Calculated properties

Pd6PtIn [C2/m]
functional: r2SCAN meta-GGA
indium electric field gradient (V_zz): 0.32 ×10²¹ V/m²
asymmetry parameter of the electric field gradient at In: 0.16
size of the In NMR quadrupolar coupling C_Q: 6.04 MHz
maximum indium nuclear quadrupole resonance (NQR) frequency: 1.00 MHz

InPt2Pd8 [#12]
functional: r2SCAN meta-GGA
indium electric field gradient (V_zz): -0.87 ×10²¹ V/m²
asymmetry parameter of the electric field gradient at In: 0.51
size of the In NMR quadrupolar coupling C_Q: 16.3 MHz
maximum indium nuclear quadrupole resonance (NQR) frequency: 2.65 MHz

CoPaP [#164]
functional: r2SCAN meta-GGA
cobalt electric field gradient (V_zz): 4.15 ×10²¹ V/m²
asymmetry parameter of the electric field gradient at Co: 0.00
size of the Co NMR quadrupolar coupling C_Q: 42.1 MHz
maximum cobalt nuclear quadrupole resonance (NQR) frequency: 9.03 MHz
phosphorus electric field gradient (V_zz): -0.52 ×10²¹ V/m²
asymmetry parameter of the electric field gradient at P: 0.00

Sc2WAl3 [P63/mmc]
functional: r2SCAN meta-GGA
scandium electric field gradient (V_zz): 4.73 ×10²¹ V/m²
asymmetry parameter of the electric field gradient at Sc: 0.00
size of the Sc NMR quadrupolar coupling C_Q: 25.2 MHz
maximum scandium nuclear quadrupole resonance (NQR) frequency: 5.39 MHz
tungsten electric field gradient (V_zz): -2.94 ×10²¹ V/m²
asymmetry parameter of the electric field gradient at W: 0.00

Cu4IrHf [#216]
functional: r2SCAN meta-GGA
hafnium electric field gradient (V_zz): 0.00 ×10²¹ V/m²
iridium electric field gradient (V_zz): 0.00 ×10²¹ V/m²
copper electric field gradient (V_zz): 0.24 ×10²¹ V/m²
asymmetry parameter of the electric field gradient at Cu: 0.00
size of the Cu NMR quadrupolar coupling C_Q: 1.28 MHz
maximum copper nuclear quadrupole resonance (NQR) frequency: 0.640 MHz

Ga2Ta3Hf [#42]
functional: r2SCAN meta-GGA
hafnium electric field gradient (V_zz): -11.2 ×10²¹ V/m²
asymmetry parameter of the electric field gradient at Hf: 0.23
size of the Hf NMR quadrupolar coupling C_Q: 916 MHz
maximum hafnium nuclear quadrupole resonance (NQR) frequency: 195 MHz
gallium electric field gradient (V_zz): 6.50 ×10²¹ V/m²
asymmetry parameter of the electric field gradient at Ga: 0.04

Al6GaCuLa2 [#99]
functional: r2SCAN meta-GGA
copper electric field gradient (V_zz): 0.27 ×10²¹ V/m²
asymmetry parameter of the electric field gradient at Cu: 0.00
size of the Cu NMR quadrupolar coupling C_Q: 1.42 MHz
maximum copper nuclear quadrupole resonance (NQR) frequency: 0.709 MHz
gallium electric field gradient (V_zz): 0.52 ×10²¹ V/m²
asymmetry parameter of the electric field gradient at Ga: 0.00

yttrium selenide fluoride [#194]
functional: r2SCAN meta-GGA
selenium electric field gradient (V_zz): 3.76 ×10²¹ V/m²
asymmetry parameter of the electric field gradient at Se: 0.00

PbK2P4O12 [#82]
functional: r2SCAN meta-GGA
potassium electric field gradient (V_zz): -2.17 ×10²¹ V/m²
asymmetry parameter of the electric field gradient at K: 0.12
size of the K NMR quadrupolar coupling C_Q: 3.16 MHz
maximum potassium nuclear quadrupole resonance (NQR) frequency: 1.59 MHz
lead electric field gradient (V_zz): 0.60 ×10²¹ V/m²
asymmetry parameter of the electric field gradient at Pb: 0.00

ZrCaI6 [#15]
functional: r2SCAN+rVV10
calcium electric field gradient (V_zz): 0.21 ×10²¹ V/m²
asymmetry parameter of the electric field gradient at Ca: 0.83
size of the Ca NMR quadrupolar coupling C_Q: 0.208 MHz
maximum calcium nuclear quadrupole resonance (NQR) frequency: 0.041 MHz
zirconium electric field gradient (V_zz): -0.91 ×10²¹ V/m²
asymmetry parameter of the electric field gradient at Zr: 0.56

IrCo4Ta [#216]
functional: r2SCAN meta-GGA
tantalum electric field gradient (V_zz): 0.00 ×10²¹ V/m²
cobalt electric field gradient (V_zz): -4.36 ×10²¹ V/m²
asymmetry parameter of the electric field gradient at Co: 0.00
size of the Co NMR quadrupolar coupling C_Q: 44.3 MHz
maximum cobalt nuclear quadrupole resonance (NQR) frequency: 9.49 MHz
iridium electric field gradient (V_zz): 0.00 ×10²¹ V/m²

Sn2Sr3N2 [#139]
functional: r2SCAN meta-GGA
tin electric field gradient (V_zz): -18.5 ×10²¹ V/m²
asymmetry parameter of the electric field gradient at Sn: 0.00
nitrogen electric field gradient (V_zz): 4.45 ×10²¹ V/m²
asymmetry parameter of the electric field gradient at N: 0.00
size of the N NMR quadrupolar coupling C_Q: 2.20 MHz
maximum nitrogen nuclear quadrupole resonance (NQR) frequency: 1.65 MHz